{"compound": "Pb2Sn2SeTe3", "space_group": "C2/m", "system": "(100) surface, 21.8 Å film", "method": "optB86b-vdW", "electron affinity [eV]": 4.53}
{"compound": "Sr3Cr2O8", "space_group": "R-3m", "system": "neutral Cr vacancy, 26-atom cell", "method": "r2SCAN meta-GGA", "density of states within about 0.4 eV of the Fermi level [states/eV per atom]": 0.354, "spin polarisation near the Fermi level [%]": 67.42, "net spin moment of the cell [μB]": 5.954, "largest spin moment on one atom [μB]": 0.994}
{"compound": "Ge2CSn3Si2", "space_group": "Cm", "method": "PET-MAD-S 1.6 (machine-learned potential)", "volume [Å³/atom]": 22.6}
{"compound": "BaSbAs(010) surface", "space_group": "P21/m", "system": "4.3 Å film", "method": "HSE06 hybrid DFT", "work function [eV]": 3.90}
{"compound": "LaCoBN", "space_group": "P4/nmm", "method": "MACE-MPA-0 (machine-learned potential)", "volume [Å³/atom]": 12.7}
{"compound": "filled Re3B-type V3PN(110) surface", "system": "11.7 Å film", "method": "DFT (PBEsol)", "work function [eV]": 3.94}
{"compound": "RuIrO4", "space_group": "I41md", "method": "MACE-MPA-0 (machine-learned potential)", "bulk modulus [GPa]": 249}
{"compound": "Mo2SSe2Te", "space_group": "P-6m2", "system": "neutral Mo vacancy (next to 3 Se and 3 Te), 36-atom cell, from the pure elements", "method": "r2SCAN+rVV10", "formation energy [eV]": 4.13}
{"compound": "CdZnO2", "space_group": "Pna21", "system": "(100) surface, 8.8 Å film", "method": "vdW-DF-cx", "calculated band gap [eV]": 0.67}
{"compound": "Cd2Hg3SeTe4", "space_group": "C2", "method": "PET-MAD-S 1.6 (machine-learned potential)", "formation energy [eV/atom]": -0.38}
{"compound": "hexagonal ZrO", "space_group": "P-62m", "system": "B substituting for O, 1 in 18", "method": "HSE06 hybrid DFT", "substitution energy [eV]": 5.91}
{"compound": "Hf2Ti5N7", "space_group": "R-3m", "system": "point defect O_N (site 1 of 4), 3.57% O", "method": "r2SCAN+SOC", "density of states within about 0.4 eV of the Fermi level [states/eV per atom]": 0.379}
{"compound": "Hf3ZrS8", "system": "point defect Se_S (next to 2 Hf and 1 Zr) in a sheet, 1 in 24", "method": "TPSS", "electron affinity [eV]": 5.18}
{"compound": "double perovskite Ba2NiOsO6", "system": "point defect La_Ba, 1 in 8", "method": "r2SCAN meta-GGA", "density of states within about 0.4 eV of the Fermi level [states/eV per atom]": 0.327, "spin polarisation near the Fermi level [%]": 99.73, "net spin moment of the cell [μB]": 17, "largest spin moment on one atom [μB]": 1.739}
{"compound": "MgHgS2(010) surface", "space_group": "Pna21", "system": "8.1 Å film", "method": "HSE06 hybrid DFT", "calculated smallest direct gap [eV]": 2.987}
{"compound": "In3AlAs4", "space_group": "Pm", "system": "Cd substituting for Al (site 1 of 2), 1 in 4", "method": "r2SCAN meta-GGA", "remark": "doubtful", "substitution energy [eV]": 1.27}
{"compound": "Ti3Ir4In", "space_group": "P4/mmm", "method": "DFT (PBEsol)", "density of states within about 0.4 eV of the Fermi level [states/eV per atom]": 0.646}
{"compound": "V4MoIr5", "space_group": "P4/mmm", "system": "(110) surface, 5.8 Å film", "method": "r2SCAN meta-GGA", "density of states within about 0.2 eV of the Fermi level [states/eV per atom]": 1.101}
{"compound": "Ta5Nb4Pt", "system": "slab model of the (110) surface, about 9 Å thick ({110} on the underlying cubic axes), with Zr for the outermost Nb", "method": "r2SCAN meta-GGA", "work function [eV]": 4.23}
{"compound": "HfPt7", "space_group": "Fmmm", "method": "r2SCAN meta-GGA", "lattice constant a [Å]": 5.599, "lattice constant b [Å]": 5.600, "lattice constant c [Å]": 16.07, "density [g/cm³]": 20.35, "mean distance to the nearest neighbour [Å]": 2.792, "mean distance from Hf to its 12 nearest neighbours [Å]": 2.798}
{"compound": "Co5Pd2Ni", "space_group": "R3m", "method": "PET-OMat-S (machine-learned potential)", "shear modulus (Hill average) [GPa]": 87.60, "Young's modulus (Hill average) [GPa]": 227.0, "elastic constant C11 [GPa]": 332.7, "elastic constant C12 [GPa]": 133.0, "elastic constant C13 [GPa]": 98.68, "elastic constant C33 [GPa]": 342.7}
{"compound": "V4AgTe8", "space_group": "F-43m", "method": "DFT-LDA", "density of states within about 0.4 eV of the Fermi level [states/eV per atom]": 0.672, "spin polarisation near the Fermi level [%]": 39.48, "largest spin moment on one atom [μB]": 1.486}
{"compound": "FeRhNi6", "space_group": "P4/mmm", "system": "Mn substituting for Fe, 1 in 4", "method": "vdW-DF2", "remark": "doubtful: it includes the strain energy of another functional's geometry", "substitution energy [eV]": -0.13}
{"compound": "Cd3Hg3S4Se2", "space_group": "P1", "method": "PBEsol+D3(BJ)", "calculated band gap [eV]": 0.00}